Br4 Rb1 Tl1 (space group No. 88), (001) slab by r2SCAN+rVV10 → surface energy 0.15 J/m2